Li3Mg2F7 in Cmc21 by r²SCAN => F 2p PDOS per atom integrated over occupied states 5.8, occupied F 2p band center relative to the valence band maximum -1.29 eV
Ba2NiSi3 in Fmmm by r²SCAN => Ba 5p PDOS per atom integrated over occupied states 6.0, barium 5p band centre (filled states only, Fermi level at zero) -13.45 eV, Ni 3d PDOS per atom integrated over occupied states 9.0, nickel 3d band centre (filled states only, Fermi level at zero) -1.53 eV, Si 3p PDOS per atom integrated over occupied states 3.4, silicon 3p band centre (filled states only, Fermi level at zero) -2.51 eV
BaCa2Ag2 in P21/m by r²SCAN => Ba 5p PDOS per atom integrated over occupied states 6.0, barium 5p band centre (filled states only, Fermi level at zero) -14.45 eV, Ag 4d PDOS per atom integrated over occupied states 9.9, silver 4d band centre (filled states only, Fermi level at zero) -5.11 eV
hexagonal La5CuBi3 in P63/mcm by r2SCAN+rVV10 => Bi 6s PDOS per atom integrated over occupied states 1.6, bismuth 6s band centre (filled states only, Fermi level at zero) -10.83 eV, Bi 6p PDOS per atom integrated over occupied states 3.6, bismuth 6p band centre (filled states only, Fermi level at zero) -2.40 eV
tetragonal BaPtZn2P in I4mm by r²SCAN => Ba 5p PDOS per atom integrated over occupied states 6.0, barium 5p band centre (filled states only, Fermi level at zero) -13.30 eV, Pt 5d PDOS per atom integrated over occupied states 9.3, platinum 5d band centre (filled states only, Fermi level at zero) -3.14 eV, Zn 3d PDOS per atom integrated over occupied states 10, zinc 3d band centre (filled states only, Fermi level at zero) -7.31 eV
tetragonal La2AsTe in P4/mmm by r2SCAN+rVV10 => La 5d PDOS per atom integrated over occupied states 2.1, La 4f PDOS per atom integrated over occupied states 0.2, lanthanum 4f band centre (filled states only, Fermi level at zero) -2.11 eV, As 4s PDOS per atom integrated over occupied states 1.5, arsenic 4s band centre (filled states only, Fermi level at zero) -10.41 eV, As 4p PDOS per atom integrated over occupied states 3.9
hexagonal LaCu2Zn3 in P6/mmm by r²SCAN => Zn 3d PDOS per atom integrated over occupied states 10, zinc 3d band centre (filled states only, Fermi level at zero) -7.39 eV
rhombohedral Ba3V(BO3)3 in R-3 by r2SCAN+U => O 2p PDOS per atom integrated over occupied states 5.1, occupied O 2p band center relative to the valence band maximum -3.84 eV